Calculated properties

* La2CoMnO6 [P21/c]: r²SCAN+U mass per unit volume 6.84 g/cm3
* CaMn7O12 [Im-3]: r²SCAN+rVV10 mass per unit volume 5.17 g/cm3, formation energy ΔEcp relative to the most competing phases -18 meV/atom, cohesive energy (E_coh) 5.31 eV per atom, N(EF) 0.13 per eV per atom
* cobalt nickel beryllium silicide Co2Ni2Be3Si3 [P-3m1]: r²SCAN mass per unit volume 5.31 g/cm3, formation energy ΔEcp relative to the most competing phases 81 meV/atom, cohesive energy (E_coh) 4.78 eV per atom, N(EF) 0.46 per eV per atom
* potassium barium lanthanum iodide KBaLaI6 [P-31c]: r²SCAN mass per unit volume 3.88 g/cm3, formation energy ΔEcp relative to the most competing phases 53 meV/atom, cohesive energy (E_coh) 3.42 eV per atom
* ordered Zr0.5Ti0.5FeSb [P-4m2]: r²SCAN+rVV10 mass per unit volume 7.32 g/cm3, formation energy ΔEcp relative to the most competing phases 87 meV/atom, cohesive energy (E_coh) 4.78 eV per atom, N(EF) 0.39 per eV per atom
* tantalum rhenium boride TaReB3 [Cmcm]: GGA-PBE mass per unit volume 13.75 g/cm3, formation energy ΔEcp relative to the most competing phases 112 meV/atom, cohesive energy (E_coh) 7.42 eV per atom, N(EF) 0.27 per eV per atom
* gadolinium silver silicide GdAg4Si2 [Cmmm]: r²SCAN mass per unit volume 8.39 g/cm3, formation energy ΔEcp relative to the most competing phases 27 meV/atom, cohesive energy (E_coh) 3.82 eV per atom, N(EF) 0.31 per eV per atom
* tungsten nickel boride W2NiB2 [I4/mmm]: r²SCAN mass per unit volume 13.13 g/cm3, formation energy ΔEcp relative to the most competing phases 340 meV/atom, cohesive energy (E_coh) 6.71 eV per atom, N(EF) 0.25 per eV per atom
* potassium bismuth telluride K2Bi3Te6 [C2/m]: r²SCAN mass per unit volume 5.60 g/cm3, formation energy ΔEcp relative to the most competing phases 64 meV/atom, cohesive energy (E_coh) 2.55 eV per atom, N(EF) 0.74 per eV per atom
* YPtAs [P63/mmc], no spin: r²SCAN mass per unit volume 9.84 g/cm3, cohesive energy (E_coh) 5.60 eV per atom, N(EF) 0.23 per eV per atom
* cadmium indium iodide CdIn4I6 [P4/mnc]: r²SCAN+rVV10 mass per unit volume 5.66 g/cm3, formation energy ΔEcp relative to the most competing phases 3 meV/atom, cohesive energy (E_coh) 2.45 eV per atom
* vanadium rhenium oxide VReO4 [C2/m]: r²SCAN mass per unit volume 8.09 g/cm3, N(EF) 0.19 per eV per atom
* iridium silicide Ir5Si3 [Pbam]: r²SCAN mass per unit volume 15.83 g/cm3, formation energy ΔEcp relative to the most competing phases 110 meV/atom, cohesive energy (E_coh) 6.73 eV per atom, N(EF) 0.31 per eV per atom
* cesium silver cerium bromide Cs2AgCeBr6 [Fm-3m]: r²SCAN mass per unit volume 4.38 g/cm3, formation energy ΔEcp relative to the most competing phases 4 meV/atom, cohesive energy (E_coh) 3.45 eV per atom
* barium lanthanum copper oxide Ba3LaCu3O8 [I4mm]: r²SCAN mass per unit volume 6.25 g/cm3, formation energy ΔEcp relative to the most competing phases 51 meV/atom, cohesive energy (E_coh) 5.05 eV per atom, N(EF) 0.34 per eV per atom
* technetium cobalt phosphide TcCo3P2 [Pmn21]: r²SCAN+rVV10 mass per unit volume 8.31 g/cm3, cohesive energy (E_coh) 5.27 eV per atom, N(EF) 0.284 per eV per atom
* rubidium barium bromide RbBa2Br5 [I4/mcm]: r²SCAN+rVV10 mass per unit volume 4.50 g/cm3, cohesive energy (E_coh) 3.97 eV per atom
* cesium lithium scandium iodide Cs2LiScI6 [Fm-3m]: r²SCAN mass per unit volume 4.37 g/cm3, formation energy ΔEcp relative to the most competing phases 16 meV/atom, cohesive energy (E_coh) 3.04 eV per atom
* HgCrO4 [Cmcm]: r²SCAN+U mass per unit volume 5.85 g/cm3; vs observed: HgCrO4 (monoclinic): density 6.06 g/cm³ (298 K)
* URu3C [Pm-3m]: r²SCAN+rVV10 mass per unit volume 12.97 g/cm3, cohesive energy (E_coh) 6.92 eV per atom, N(EF) 0.915 per eV per atom
* YMgCu intermetallic [P-62m]: r²SCAN mass per unit volume 4.59 g/cm3, formation energy ΔEcp relative to the most competing phases 1 meV/atom, cohesive energy (E_coh) 3.45 eV per atom, N(EF) 0.77 per eV per atom
* lithium titanium fluoride Li2TiF6 [Fddd]: r²SCAN mass per unit volume 2.87 g/cm3, cohesive energy (E_coh) 4.94 eV per atom
* Mg2NBr [Pna21]: GGA-PBE mass per unit volume 2.99 g/cm3, formation energy ΔEcp relative to the most competing phases 84 meV/atom, cohesive energy (E_coh) 3.35 eV per atom
* europium germanide EuGe [Cmcm]: GGA-PBE mass per unit volume 7.10 g/cm3, cohesive energy (E_coh) 3.57 eV per atom, N(EF) 1.03 per eV per atom